Simulation summary

Within DD-PBE0 on HSE06 geometries, Cd on Zr's site in monoclinic ZrO2 [P21/c] (charge -1, spin 1/2, about C1 symmetry, nucleus: O with 3 Zr at 2.14 to 2.24 Å and 1 Cd at 2.34 Å, 2.68 Å from the atom with the most spin) (remark: this charge is never the stable one) is found to have an isotropic hyperfine interaction with the oxygen-17 nucleus of -4.35 MHz, an anisotropic ¹⁷O hyperfine coupling constant b (A∥ = a + 2b) of -5.69 MHz, an eQV_zz/h at the ¹⁷O nucleus of -0.89 MHz and a net unpaired spin inside the atomic Voronoi polyhedron of 0.032 electrons.
A native oxygen interstitial adjacent to a substitutional silicon impurity at the hafnium site in o-HfO2 [Pca21, #29] (charge -1, spin 1/2, about C1 symmetry, nucleus: O with 1 Si at 1.77 Å and 2 Hf at 2.15 to 2.34 Å, 2.48 Å from the atom with the most spin) was studied in HSE (remark: this charge is never the stable one; the electron may be partly the host's own), where its isotropic hyperfine interaction with the oxygen-17 nucleus equals -11.8 MHz, its anisotropic ¹⁷O hyperfine coupling constant b (A∥ = a + 2b) equals -5.86 MHz, its eQV_zz/h at the ¹⁷O nucleus equals -4.28 MHz, its η equals 0.71, its net unpaired spin inside the atomic Voronoi polyhedron equals 0.033 electrons and its N_s↑ − N_s↓ in the atom's PAW sphere equals 0.002 electrons.
Within HSE, a substitutional nitrogen impurity at the oxygen site adjacent to a substitutional gallium impurity at the hafnium site in ordered Hf0.5Zr0.5O2 [Pc, #7] (polar orthorhombic phase, Hf and Zr in alternate (001) planes, charge +3, spin 1/2, on the O site with 1 Hf and 2 Zr at a mean 2.11 Å, about C1 symmetry, nucleus: O with 2 Zr at 2.05 to 2.17 Å and 1 Hf at 2.12 Å, 3.92 Å from the atom with the most spin) is found to have an isotropic hyperfine interaction with the oxygen-17 nucleus of -1.74 MHz, an anisotropic ¹⁷O hyperfine coupling constant b (A∥ = a + 2b) of -0.98 MHz, an eQV_zz/h at the ¹⁷O nucleus of 2.14 MHz, a η of 0.41, a net unpaired spin inside the atomic Voronoi polyhedron of 0.005 electrons and an atomic p spin population ρ_p (PAW sphere) of 0.004 electrons.
A substitutional zinc impurity at the aluminum site adjacent to a substitutional zinc impurity at the aluminum site in α-Al2O3 (charge 0, spin 1, about Ci symmetry, nucleus: O with 3 Al at 1.83 to 1.97 Å and 1 Zn at 2.10 Å, 2.61 Å from the atom with the most spin, mean of 2 alike) was studied in HSE (remark: HSE06, which gave the structure, may spread the hole too far), where its isotropic hyperfine interaction with the oxygen-17 nucleus equals -1.40 MHz, its anisotropic ¹⁷O hyperfine coupling constant b (A∥ = a + 2b) equals -3.11 MHz, its eQV_zz/h at the ¹⁷O nucleus equals 1.92 MHz, its η equals 0.51, its net unpaired spin inside the atomic Voronoi polyhedron equals 0.033 electrons and its N_s↑ − N_s↓ in the atom's PAW sphere equals 0.001 electrons.
A substitutional silicon impurity at the lanthanum site adjacent to a substitutional nitrogen impurity at the oxygen site in hexagonal La2O3 (charge +3, spin 1/2, on the O site with 4 La at a mean 2.39 Å, about C1 symmetry, nucleus: O with 1 N at 1.36 Å and 4 La at 2.71 to 3.03 Å, 1.36 Å from the atom with the most spin) was studied in r2SCAN on HSE06 geometries (remark: in a test radical the isotropic part was over 25% off the all-electron value), where its isotropic hyperfine interaction with the oxygen-17 nucleus equals -43.1 MHz and its anisotropic ¹⁷O hyperfine coupling constant b (A∥ = a + 2b) equals -47.4 MHz.
A substitutional magnesium impurity at the gallium site adjacent to a substitutional carbon impurity at the oxygen site in β-Ga2O3 (charge 0, spin 1/2, on the O site with 3 Ga at a mean 1.91 Å and the Ga site with 6 O at a mean 2.00 Å, about C1 symmetry, nucleus: O with 1 C at 1.42 Å and 2 Ga at 1.91 to 2.17 Å, 1.42 Å from the atom with the most spin) was studied in DD-PBE0 on HSE06 geometries, where its isotropic hyperfine interaction with the oxygen-17 nucleus equals -17.0 MHz, its anisotropic ¹⁷O hyperfine coupling constant b (A∥ = a + 2b) equals -22.7 MHz, its eQV_zz/h at the ¹⁷O nucleus equals -7.52 MHz and its net unpaired spin inside the atomic Voronoi polyhedron equals 0.124 electrons.